Computed values

Compound & Space group & Theory & Modulus of elasticity in shear [GPa] & Young's modulus (Y) [GPa] \\
\hline
Cs2Mg2(SO4)3 & P213 & r²SCAN & 39 & 96 \\
Heusler Ru2HfSn & Fm-3m & r²SCAN & 122 & 309 \\
Ca8Mn15BeP16 & P1 & r²SCAN & 47 & 114 \\
NaLiTe & Pnma & r²SCAN+rVV10 & 17 & 43 \\
LiMg15Al2Te18 & P-1 & r²SCAN & 12 & 32 \\
Sc2CoSi2 & C2/m & r²SCAN & 84 & 205 \\
BaCu2VO5 & P212121 & r²SCAN & 21 & 57 \\
Ge4TeSe3 & R3m & r²SCAN+rVV10 & 24 & 58 \\
CaCdMn11Al7Si11O44(AsO4) & P1 & r²SCAN+U & 86 & 221 \\
Hf4Ti10N15 & P4/n & r²SCAN & 173 & 423 \\
NaNi2AlO6 & Pnma & r²SCAN+U+rVV10 & 113 & 280 \\
1T-SiTe2 & P-3m1 & r²SCAN+D4 & 11 & 30 \\
BaHf6N8 & P2/c & r²SCAN+rVV10 & 61 & 163 \\
Hf3TaWSi3N & P-31m & r²SCAN & 138 & 340 \\
Ba2MgCl6 & P-3 & r²SCAN+rVV10 & 17 & 44 \\
Ir2Ga2Ge & Pbcn & r²SCAN & 84 & 219 \\